crystal	system	method	remark	BE(Pd 3d5/2) relative to the Fermi edge with single-line experimental calibration [eV]	Pd 3d5/2 BE shift from the substrate signal [eV]
clean (111) surface of palladium	surface Pd atom (bonded to 9 Pd, and to Cl of the adsorbate; 0.1 Å above the adsorbate-free surface's top heavy atom; one of 6 alike) beside the adsorbed product of the step TiCl4 → TiCl3* + Cl*, surface concentration Γ = 0.95 nm⁻²	RPBE ΔSCF on r2SCAN+rVV10 geometries	its lab check passed, but had no case like this; the product may have lower forms	334.86	-0.23